Calculated properties

Ti<sub>2</sub>VIr (P4<sub>2</sub>/mmc, tetragonal) by r²SCAN -> absorption of a small sphere in water (400 to 700 nm) 13 μm²/μm³, absorption of a small sphere in water (700 to 1350 nm) 3.2 μm²/μm³
FeCoP2 (P21/m) by r²SCAN -> absorption of a small sphere in water (400 to 700 nm) 12 μm²/μm³, absorption of a small sphere in water (700 to 1350 nm) 3.7 μm²/μm³
BaYPd<sub>4</sub>In<sub>2</sub> (P-6m2, hexagonal) by r²SCAN -> absorption of a small sphere in water (400 to 700 nm) 29 μm²/μm³, absorption of a small sphere in water (700 to 1350 nm) 5.0 μm²/μm³
Ca<sub>3</sub>MgAg<sub>8</sub> (R3m, rhombohedral) by r²SCAN -> absorption of a small sphere in water (400 to 700 nm) 42 μm²/μm³, absorption of a small sphere in water (700 to 1350 nm) 2.2 μm²/μm³
Ca<sub>2</sub>CuZn (Amm2, orthorhombic) by r²SCAN -> absorption of a small sphere in water (400 to 700 nm) 41 μm²/μm³, absorption of a small sphere in water (700 to 1350 nm) 4.5 μm²/μm³
Y<sub>2</sub>CuP (Amm2, orthorhombic) by r²SCAN -> absorption of a small sphere in water (400 to 700 nm) 15 μm²/μm³, absorption of a small sphere in water (700 to 1350 nm) 7.1 μm²/μm³
Y<sub>2</sub>TiPt<sub>2</sub>In<sub>3</sub> (Amm2, orthorhombic) by r²SCAN -> absorption of a small sphere in water (400 to 700 nm) 15 μm²/μm³, absorption of a small sphere in water (700 to 1350 nm) 3.9 μm²/μm³
HfZrSb (Pnma, orthorhombic) by r²SCAN -> absorption of a small sphere in water (400 to 700 nm) 14 μm²/μm³, absorption of a small sphere in water (700 to 1350 nm) 5.6 μm²/μm³
W2SiP (P4mm) by r²SCAN -> absorption of a small sphere in water (400 to 700 nm) 9.1 μm²/μm³, absorption of a small sphere in water (700 to 1350 nm) 7.0 μm²/μm³
Sc<sub>2</sub>Mg<sub>3</sub>Zr<sub>2</sub> (Cmmm, orthorhombic) by r²SCAN -> absorption of a small sphere in water (400 to 700 nm) 13 μm²/μm³, absorption of a small sphere in water (700 to 1350 nm) 3.6 μm²/μm³
Au6Zn2In (C2/m) by r²SCAN -> absorption of a small sphere in water (400 to 700 nm) 17 μm²/μm³, absorption of a small sphere in water (700 to 1350 nm) 2.7 μm²/μm³
Hf<sub>2</sub>Ni<sub>2</sub>Ir<sub>2</sub>ZnAl (P-4m2, tetragonal) by r²SCAN -> absorption of a small sphere in water (400 to 700 nm) 16 μm²/μm³, absorption of a small sphere in water (700 to 1350 nm) 8.6 μm²/μm³